B3LYP predicts that Pb<sub>2</sub>SeTe in Cm, No. 8 has a strong-absorption onset (α = 10 μm⁻¹) of 1.972 eV, an optical reflectivity at a wavelength of 589 nm of 45.53 %, a refractive index at 589 nm of 5.059, a 589 nm extinction coefficient of 0.662, a refractive index at 193 nm of 0.962 and a 193 nm extinction coefficient of 2.288. MACE-MPA-0 (machine-learned potential) predicts that Fe<sub>2</sub>CuPdTe<sub>8</sub> in C2/m, No. 12 has an incompressibility of 35 GPa. PBEsol predicts that AlGeTaO6 in P42nm has a volume per atom of 10.0 Å³ per atom. PBEsol predicts that Ti2Co4GaAl in P4/mmm (P4/mmm order with 67% unlike pairs) has a near-Fermi-level density of states (DOS, window half-width ≈ 0.4 eV) of 0.723 states/eV per atom, a spin polarization around the Fermi energy of 16.60 %, a largest local magnetic moment (spin contribution) of 0.356 μ_B and an E − E(P4/mmm order, 100% unlike pairs) of 84.44 meV/atom.